RPBE//r2SCAN+rVV10 gives the etch step *OH + *OH → *O + H2O(g) (H2O forming from OH and a neighbouring OH; once the site has reacted with 2 HCl) on unmodified α-Al₂O₃(0001) surface (simulation cell with a 1.37 nm² cross-section parallel to the surface) (remark: not checked against measurements; other bonds change too; the initial surface may have a lower form) an energy change of the step to separated products, at the best site found of 1.52 eV.
r2SCAN predicts that Cu (space group Fm-3m) (in hydrostatic tension) has a mean stress σm in hydrostatic tension at 12% mean normal strain of 23.0 GPa, a mean stress σm in hydrostatic tension at 14% mean normal strain of 23.3 GPa, a mean stress σm in hydrostatic tension at 16% mean normal strain of 23.1 GPa and a mean stress σm in hydrostatic tension at 18% mean normal strain of 22.6 GPa.